PBEsol ΔSCF on HSE06 geometries run on β-phase Ga2O3(-201) with an amorphous Al2O3 overlayer, Ga atom (bonded to 3 O at 1.88 to 2.08 Å and 1 Ga at 2.61 Å; 1.5 Å from the defect's centre; 0.7 Å into the β-Ga2O3 from the interface) at an O vacancy (charge 0; 0.8 Å into the β-Ga2O3 from the interface) in a stack (remark: atoms' shifts narrowly missed their lab check; one small model of the interface; the glass has partly ordered) finished: EB shift of Ga 2p referenced to the mean line in β-Ga2O3 without the defect = -0.55 eV, initial-state part of the Ga 2p shift (relative to the mean line inside the β-Ga2O3 without the defect) = 0.14 eV, final-state (screening) part of the Ga 2p shift (relative to the mean line inside the β-Ga2O3 without the defect) = -0.69 eV
HSE06 ΔSCF on r2SCAN geometries run on amorphous Ga-Zn oxide (Ga:Zn = 1:2), Ga atom (with a share of the trapped electrons; neighbours O at 1.89, 2.01 and 2.04 Å; nearest metal Zn at 2.61 Å; 1.65 Å from the defect) at an O vacancy holding one H (charge -1; as H on metal; the missing O was bonded to 1 Ga and 3 Zn; nearest metals Ga at 1.7 Å, Zn at 1.9 Å, Zn at 2.1 Å, Zn at 2.3 Å and Ga at 3.5 Å) (remark: not checked against measurements; a learned potential made the glass; metals trap two of the electrons, and in HSE06 such forms are almost never as stable as charge +1; without the cell's charged background, about 0.2 eV higher per unit of positive charge) finished: Ga 2p XPS binding energy shift vs. the mean over Ga atoms in the defect-free film = -0.48 eV
HSE06 ΔSCF on r2SCAN geometries run on amorphous indium gallium zinc oxide with an atomic ratio of In:Ga:Zn = 2:3:1, Ga atom (neighbours O at 1.84, 1.90 and 1.91 Å; H at 1.53 Å; nearest metal Ga at 2.87 Å; 1.53 Å from the defect) at an O vacancy with one H 3.9 Å away (charge -1; as H on metal; the missing O was bonded to 1 In, 2 Ga and 1 Zn; the metals nearest to the vacant site are Zn at 1.5 Å, Ga at 1.8 Å, Ga at 2.1 Å, Zn at 2.6 Å and In at 3.6 Å) (remark: not checked against measurements; a learned potential made the glass; metals trap two of the electrons, and in HSE06 such forms are almost never as stable as charge +1; without the cell's charged background, about 0.2 eV higher per unit of positive charge) finished: Ga 2p XPS binding energy shift vs. the mean over Ga atoms in the defect-free film = -0.05 eV
r2SCAN ΔSCF on HSE06 geometries run on epitaxial Al0.25Ga0.75N on GaN(0001) with no misfit strain relaxation, Ga atom (bonded to 1 H at 1.67 Å and 3 N at 1.92 to 1.93 Å; bonded to the added H; 0.9 Å into the GaN from the interface at the Ga face (0001) of GaN) at an N vacancy with added H (charge 0; 0.9 Å into the GaN from the interface at the Ga face (0001) of GaN) in a stack (remark: atoms' shifts narrowly missed their lab check; one small model of the interface; the alloy is an ordered stand-in) finished: ΔBE(Ga 2p) vs. the interior average of defect-free GaN = 0.36 eV
LAK ΔSCF on r2SCAN geometries run on amorphous indium gallium zinc oxide with an atomic ratio of In:Ga:Zn = 1:3:6, Ga atom (neighbours O at 1.80, 1.80 and 1.81 Å; H at 1.67 Å; nearest metal Ga at 3.05 Å; 1.67 Å from the defect) at an O vacancy holding two H (charge 0; as two H on metals; the missing O was bonded to 2 Ga and 1 Zn; nearest metals Ga at 1.8 Å, Ga at 1.9 Å, Zn at 2.5 Å, Ga at 2.6 Å and Zn at 3.2 Å) (remark: not checked against measurements; a learned potential made the glass) finished: Ga 2p XPS binding energy shift vs. the mean over Ga atoms in the defect-free film = 0.08 eV
HSE06 ΔSCF run on a-Al2O3 on a-In3GaZn2O8, Ga atom (bonded to 4 O at 1.89 to 2.01 Å and 1 F at 1.95 Å; bonded to the added F; 1.1 Å into the amorphous In3GaZn2O8 from the interface) at an O vacancy with added 2 F (charge 0; 0.7 Å into the amorphous In3GaZn2O8 from the interface) in a stack (remark: atoms' shifts narrowly missed their lab check; one small model of the interface) finished: Ga 2p core-electron binding energy shift (ΔCEBE), zeroed at the interior average of the amorphous In3GaZn2O8 film without the defect = 0.73 eV
PBEsol ΔSCF on r2SCAN geometries run on zinc-blende gallium phosphide (space group F-43m), H_i–O_P complex, charge 0, atom: Ga with 1 O at 1.99 Å and 3 P at 2.34 to 2.40 Å, 2.0 Å from the defect (remark: such values missed their lab check, which had only other elements; one k-point can split like atoms by about 0.3 eV) finished: Ga 2p BE shift vs. pristine crystal = 0.33 eV
LAK ΔSCF on r2SCAN geometries run on amorphous indium gallium oxide with an atomic In:Ga ratio of 1:2, Ga atom (neighbours O at 1.81, 1.85 and 1.87 Å; H at 1.59 Å; nearest metal In at 3.35 Å; 1.59 Å from the defect) at an O vacancy holding one H (charge -1; as H on metal; the missing O was bonded to 3 Ga; nearest metals Ga at 1.6 Å, Ga at 2.1 Å, Ga at 2.9 Å, In at 3.1 Å and In at 3.4 Å) (remark: not checked against measurements; a learned potential made the glass; metals trap two of the electrons, and in HSE06 such forms are almost never as stable as charge +1; includes a lasting rearrangement of the glass; without the cell's charged background, about 0.2 eV higher per unit of positive charge) finished: Ga 2p XPS binding energy shift vs. the mean over Ga atoms in the defect-free film = -0.18 eV
HSE06 ΔSCF on r2SCAN geometries run on amorphous In-Ga oxide (In:Ga = 2:1), Ga atom (neighbours O at 1.82, 1.82, 1.85 and 1.95 Å; nearest metal In at 3.04 Å; 3.04 Å from the defect) at interstitial H (charge +1; as a hydroxyl; nearest metals In at 2.5 Å, In at 2.5 Å, In at 2.6 Å, In at 2.9 Å and Ga at 3.0 Å) (remark: not checked against measurements; a learned potential made the glass; without the cell's charged background, about 0.2 eV higher per unit of positive charge) finished: Ga 2p XPS binding energy shift vs. the mean over Ga atoms in the defect-free film = -0.32 eV
HSE06 ΔSCF on r2SCAN geometries run on cubic gallium arsenide, Si_As–Se_As complex, charge 0, atom: Ga with 1 Si at 2.37 Å, 2 As at 2.45 Å and 1 Se at 2.60 Å, 2.4 Å from the defect (remark: such values missed their lab check, which had only other elements; one k-point can split like atoms by about 0.3 eV) finished: Ga 2p BE shift vs. pristine crystal = -0.04 eV
HSE06 ΔSCF on r2SCAN geometries run on amorphous InGaZnO4 of low density (5.24 g/cm³), Ga atom (with a share of the trapped electrons; neighbours O at 1.86, 1.88 and 1.89 Å; nearest metal Zn at 2.59 Å; 1.56 Å from the defect) at an O vacancy with one H 2.4 Å away (charge -1; as H on metal; the missing O was bonded to 1 Ga and 2 Zn; the metals nearest to the vacant site are Zn at 1.5 Å, Ga at 1.6 Å, Zn at 1.6 Å, Zn at 3.5 Å and Ga at 3.6 Å) (remark: not checked against measurements; a learned potential made the glass; metals trap two of the electrons, and in HSE06 such forms are almost never as stable as charge +1; without the cell's charged background, about 0.2 eV higher per unit of positive charge) finished: Ga 2p XPS binding energy shift vs. the mean over Ga atoms in the defect-free film = -0.99 eV
HSE06 ΔSCF on r2SCAN geometries run on amorphous gallium zinc oxide with an atomic Ga:Zn ratio of 1:1, Ga atom (neighbours O at 1.82, 1.84, 1.85 and 1.86 Å; nearest metal Ga at 2.80 Å; 2.42 Å from the defect) at interstitial H (charge +1; as a hydroxyl; nearest metals Ga at 2.4 Å, Zn at 2.6 Å, Ga at 2.7 Å, Zn at 2.9 Å and Ga at 3.1 Å) (remark: not checked against measurements; a learned potential made the glass; without the cell's charged background, about 0.2 eV higher per unit of positive charge) finished: Ga 2p XPS binding energy shift vs. the mean over Ga atoms in the defect-free film = 0.10 eV
r2SCAN ΔSCF run on monoclinic gallium oxide, In_Ga–F_O complex, charge +1, on the Ga site with 6 O at 1.94 to 2.07 Å and the O site with 3 Ga at 1.84 to 1.94 Å, atom: Ga with 3 O at 1.80 to 1.81 Å and 1 F at 1.93 Å, 1.9 Å from the defect (remark: such values missed their lab check, which had only other elements) finished: ΔEB(Ga 2p) relative to the same site in the perfect lattice = 1.06 eV, Ga 2p BE shift referenced to the mean over Ga sites in the pristine host = 1.10 eV, initial-state term of ΔEB(Ga 2p) (defective minus perfect crystal, same site) = 0.98 eV, final-state contribution to the Ga 2p core-level shift relative to the same site in the perfect crystal = 0.08 eV
HSE06 ΔSCF run on a-HfO2 on a-InGaZn4O7, Ga atom (bonded to 4 O at 1.85 to 1.87 Å; 3.8 Å from the defect's centre; 1.8 Å into the amorphous InGaZn4O7 from the interface) at an O vacancy with added 2 H (charge +4; 2.0 Å into the amorphous InGaZn4O7 from the interface) in a stack (remark: atoms' shifts narrowly missed their lab check; one small model of the interface; includes a wider rearrangement of the stack; the passivant doesn't stay bonded at the defect) finished: Ga 2p core-electron binding energy shift (ΔCEBE), zeroed at the interior average of the amorphous InGaZn4O7 film without the defect = 0.64 eV
PBEsol ΔSCF on HSE06 geometries run on Al2O3/GaN(0001), Ga atom (bonded to 1 O at 1.91 Å and 3 N at 1.93 to 1.94 Å; bonded to the added O; 1.7 Å into the GaN from the interface at the N face (000-1) of GaN) at an N dangling bond (backed by three Ga) with O in place of the N (charge 0; 1.2 Å into the GaN from the interface at the N face (000-1) of GaN) in a stack (remark: atoms' shifts narrowly missed their lab check; one small model of the interface; the glass has partly ordered) finished: Ga 2p core-level shift (CLS) referenced to the same atom in the defect-free cell = 0.17 eV, initial-state Ga 2p binding energy shift relative to the same atom in the defect-free structure = 0.07 eV, core-hole screening contribution to the Ga 2p shift with respect to the same atom in the absence of the defect = 0.10 eV
HSE06 ΔSCF on r2SCAN geometries run on amorphous indium gallium oxide with an atomic In:Ga ratio of 1:5, Ga atom (with a share of the trapped electrons; neighbours O at 1.86, 1.95 and 1.97 Å; nearest metal In at 2.62 Å; 1.04 Å from the defect) at an O vacancy (charge 0; the missing O was bonded to 2 In and 2 Ga; nearest metals Ga at 1.0 Å, Ga at 2.2 Å, In at 2.2 Å, In at 2.8 Å and Ga at 3.2 Å) (remark: not checked against measurements; a learned potential made the glass) finished: Ga 2p XPS binding energy shift vs. the mean over Ga atoms in the defect-free film = -0.27 eV
LAK ΔSCF on r2SCAN geometries run on amorphous In-Ga oxide (In:Ga = 3:1), Ga atom (with a share of the trapped electrons; neighbours O at 1.85, 1.88 and 1.95 Å; nearest metal In at 2.96 Å; 3.04 Å from the defect) at interstitial H (charge -1; as a hydroxyl; nearest metals Ga at 2.3 Å, In at 2.6 Å, In at 2.8 Å, Ga at 3.0 Å and In at 3.3 Å) (remark: not checked against measurements; a learned potential made the glass; the structure isn't a minimum in HSE06; it may ionize in a larger cell; metals trap two of the electrons, and in HSE06 such forms are almost never as stable as charge +1; includes a lasting rearrangement of the glass; without the cell's charged background, about 0.2 eV higher per unit of positive charge) finished: Ga 2p XPS binding energy shift vs. the mean over Ga atoms in the defect-free film = -0.93 eV
r2SCAN ΔSCF run on amorphous indium gallium oxide with an atomic In:Ga ratio of 1:1, Ga atom (with a share of the trapped electrons; neighbours O at 1.90, 1.90 and 2.00 Å; nearest metal Ga at 2.55 Å; 1.46 Å from the defect) at an O vacancy (charge 0; the missing O was bonded to 1 In and 2 Ga; nearest metals Ga at 1.5 Å, Ga at 1.7 Å, In at 2.3 Å, In at 3.5 Å and In at 3.6 Å) (remark: not checked against measurements; a learned potential made the glass) finished: Ga 2p XPS binding energy shift vs. the mean over Ga atoms in the defect-free film = -0.60 eV
HSE06 ΔSCF on r2SCAN geometries run on amorphous indium gallium zinc oxide with an atomic ratio of In:Ga:Zn = 2:1:2, Ga atom (neighbours O at 1.86, 1.88, 1.90, 1.98 and 2.33 Å; nearest metal Zn at 2.85 Å), quenched structure 5, no defects (remark: not checked against measurements; a learned potential made the glass) finished: Ga 2p XPS binding energy shift vs. the mean over Ga atoms in the defect-free film = -0.15 eV
HSE06 ΔSCF run on HfO2/GaAs(110), Ga atom (bonded to 1 O at 1.98 Å and 3 As at 2.46 to 2.48 Å; 2.5 Å from the defect's centre; 1.0 Å into the GaAs from the interface) at an As dangling bond (backed by three Ga) (charge 0; spin moment 1 μB; 1.1 Å into the GaAs from the interface) in a stack (remark: atoms' shifts narrowly missed their lab check; one small model of the interface; the mean of any spin-split line) finished: ΔBE(Ga 2p) vs. the interior average of defect-free GaAs = 0.34 eV
HSE06 ΔSCF on r2SCAN geometries run on amorphous indium gallium zinc oxide with an atomic ratio of In:Ga:Zn = 1:2:1, Ga atom (with a share of the trapped electrons; neighbours O at 1.89, 1.97 and 2.02 Å; H at 2.05 Å; nearest metal Ga at 2.40 Å; 1.69 Å from the defect) at an O vacancy holding one H (charge -1; as H on metal; the missing O was bonded to 1 In and 2 Ga; nearest metals Ga at 1.7 Å, Ga at 2.1 Å, Ga at 2.5 Å, In at 3.2 Å and In at 3.4 Å) (remark: not checked against measurements; a learned potential made the glass; metals trap two of the electrons, and in HSE06 such forms are almost never as stable as charge +1; includes a lasting rearrangement of the glass; without the cell's charged background, about 0.2 eV higher per unit of positive charge) finished: Ga 2p XPS binding energy shift vs. the mean over Ga atoms in the defect-free film = -0.53 eV
HSE06 ΔSCF run on slab of Al0.25Ga0.75N with Si3N4-covered polar faces, Ga atom (bonded to 3 N at 1.95 to 1.97 Å; 1.7 Å from the defect's centre; 0.6 Å into the Al0.25Ga0.75N from the interface at the metal face (0001) of Al0.25Ga0.75N) at an N vacancy (charge +1; 1.2 Å into the amorphous Si3N4 from the interface at the metal face (0001) of Al0.25Ga0.75N) in a stack (remark: atoms' shifts narrowly missed their lab check; one small model of the interface) finished: Ga 2p core-level shift (CLS) referenced to the same atom in the defect-free cell = 0.74 eV
HSE06 ΔSCF on r2SCAN geometries run on amorphous indium gallium zinc oxide with an atomic ratio of In:Ga:Zn = 1:4:1, Ga atom (neighbours O at 1.81, 1.85 and 1.86 Å; H at 1.62 Å; nearest metal Ga at 2.95 Å; 1.62 Å from the defect) at an O vacancy holding two H (charge 0; as two H on metals; the missing O was bonded to 3 Ga and 1 Zn; nearest metals Ga at 1.7 Å, Ga at 2.0 Å, Ga at 2.4 Å, Zn at 2.7 Å and Ga at 3.5 Å) (remark: not checked against measurements; a learned potential made the glass) finished: Ga 2p XPS binding energy shift vs. the mean over Ga atoms in the defect-free film = -0.05 eV
PBEsol ΔSCF on HSE06 geometries run on a-SiO2 on a-InGaZnO4, Ga atom (bonded to 4 O at 1.81 to 1.95 Å; 3.4 Å from the defect's centre; 3.6 Å into the amorphous InGaZnO4 from the interface) at an O vacancy with 2 N in place of 2 O beside it (charge 0; 1.0 Å into the amorphous InGaZnO4 from the interface) in a stack (remark: atoms' shifts narrowly missed their lab check; one small model of the interface; includes a wider rearrangement of the stack) finished: Ga 2p core-electron binding energy shift (ΔCEBE), zeroed at the interior average of the amorphous InGaZnO4 film without the defect = -0.03 eV, initial-state term of the Ga 2p XPS chemical shift, measured from the mean peak position within the amorphous InGaZnO4 layer of the model without the defect = -0.04 eV, screening contribution to the Ga 2p binding-energy shift with respect to the average inside the a-InGaZnO4 without the defect = 0.01 eV
HSE06 ΔSCF on r2SCAN geometries run on hexagonal gallium nitride, O_N–Be_Ga complex, charge 0, atom: Ga with 3 N at 1.92 to 1.94 Å and 1 O at 1.95 Å, 2.0 Å from the defect (remark: such values missed their lab check, which had only other elements) finished: Ga 2p BE shift vs. pristine crystal = 0.38 eV
LAK ΔSCF on r2SCAN geometries run on amorphous gallium zinc oxide with an atomic Ga:Zn ratio of 2:1, Ga atom (neighbours O at 1.83, 1.85, 1.87 and 1.88 Å; nearest metal Ga at 2.87 Å; 3.97 Å from the defect) at interstitial H (charge +1; as a hydroxyl; nearest metals Ga at 2.3 Å, Ga at 2.4 Å, Ga at 2.6 Å, Zn at 2.6 Å and Zn at 3.0 Å) (remark: not checked against measurements; a learned potential made the glass; without the cell's charged background, about 0.2 eV higher per unit of positive charge) finished: Ga 2p XPS binding energy shift vs. the mean over Ga atoms in the defect-free film = 0.09 eV
r2SCAN ΔSCF on HSE06 geometries run on slab of GaN with SiO2-covered polar faces, Ga atom (bonded to 3 N at 2.01 to 2.04 Å and 1 Si at 2.48 Å; 1.8 Å from the defect's centre; 0.5 Å into the GaN from the interface at the Ga face (0001) of GaN) at an O vacancy (charge 0; 0.7 Å into the amorphous SiO2 from the interface at the Ga face (0001) of GaN) in a stack (remark: atoms' shifts narrowly missed their lab check; one small model of the interface) finished: ΔBE(Ga 2p) vs. the interior average of defect-free GaN = -0.39 eV
HSE06 ΔSCF run on Al2SiO5/GaN(0001), Ga atom (bonded to 3 N at 1.91 to 1.93 Å and 1 S at 2.23 Å; bonded to the added S; 1.7 Å into the GaN from the interface at the N face (000-1) of GaN) at an N dangling bond (backed by three Ga) with S in place of the N (charge +1; spin moment 1 μB; 0.6 Å into the GaN from the interface at the N face (000-1) of GaN) in a stack (remark: atoms' shifts narrowly missed their lab check; one small model of the interface; the mean of any spin-split line; its carriers may lie in a trap of the stack's own) finished: Ga 2p core-level shift (CLS) referenced to the same atom in the defect-free cell = 0.54 eV
r2SCAN ΔSCF run on amorphous gallium zinc oxide with an atomic Ga:Zn ratio of 5:1, Ga atom (neighbours O at 1.92, 1.96 and 1.99 Å; H at 1.61 and 1.87 Å; nearest metal Ga at 3.02 Å; 1.61 Å from the defect) at an O vacancy holding two H (charge 0; as two H on metals; the missing O was bonded to 2 Ga and 1 Zn; nearest metals Ga at 1.7 Å, Ga at 1.9 Å, Zn at 2.0 Å, Ga at 3.0 Å and Ga at 3.2 Å) (remark: not checked against measurements; a learned potential made the glass) finished: Ga 2p XPS binding energy shift vs. the mean over Ga atoms in the defect-free film = 0.10 eV
HSE06 ΔSCF on r2SCAN geometries run on amorphous gallium zinc oxide with an atomic Ga:Zn ratio of 1:5, Ga atom (with a share of the trapped electrons; neighbours O at 1.85, 1.93 and 1.96 Å; nearest metal Ga at 2.58 Å; 1.58 Å from the defect) at an O vacancy holding one H (charge -1; as H on metal; the missing O was bonded to 2 Ga and 1 Zn; nearest metals Ga at 1.4 Å, Ga at 1.6 Å, Zn at 1.7 Å, Zn at 3.2 Å and Zn at 3.3 Å) (remark: not checked against measurements; a learned potential made the glass; it may ionize in a larger cell; metals trap two of the electrons, and in HSE06 such forms are almost never as stable as charge +1; without the cell's charged background, about 0.2 eV higher per unit of positive charge) finished: Ga 2p XPS binding energy shift vs. the mean over Ga atoms in the defect-free film = -0.69 eV
r2SCAN ΔSCF run on m-zirconia, Ti_Zr–Ga_Zr complex, charge -1, atom: Ga with 6 O at 1.93 to 2.47 Å, part of the defect (remark: such values missed their lab check, which had only other elements) finished: Ga 2p core-level shift with respect to Ga_Zr in the -1 charge state = 0.02 eV, initial-state contribution to the Ga 2p core-level shift relative to substitutional Ga on the Zr site in charge state -1 = 0.03 eV, final-state contribution to the Ga 2p core-level shift relative to Ga on the Zr site in charge state -1 = -0.01 eV
HSE06 ΔSCF run on slab of GaN with Si3N4-covered polar faces, Ga atom (bonded to 3 N at 1.87 to 1.88 Å and 1 H at 1.93 Å; bonded to the added H; 3.3 Å into the GaN from the interface at the N face (000-1) of GaN) at interstitial H (charge +1; 5.2 Å into the GaN from the interface at the N face (000-1) of GaN) in a stack (remark: atoms' shifts narrowly missed their lab check; one small model of the interface) finished: Ga 2p core-level shift (CLS) referenced to the same atom in the defect-free cell = 1.35 eV